DFT results

Compound & Case & Method & Remark & Shortest Ir–Mo interatomic distance involving the solute [angstrom] & Shortest Ir–Al interatomic distance involving the solute [angstrom] & Shortest Ir–O interatomic distance involving the solute [angstrom] & Atoms-in-molecules (AIM) charge of the Ir solute atom [e] & Voronoi cell volume of the Ir solute [Å³] \\
\hline
Ir at the Mo/α-Al2O3 coincidence phase boundary, (110) plane of Mo against the Al-terminated (0001) plane of α-Al2O3 & optimal segregation site, A = 0.77 nm² per solute, coincidence lattice of 11:4 surface meshes, azimuthal rotation 7.1°, Al2O3 strained by 2.4% and -3.9% & DFT-r2SCAN & an idealized interface, with no sites tried inside the Al2O3 & 2.68 & 2.74 & 3.62 & -1.73 & 17.2 \\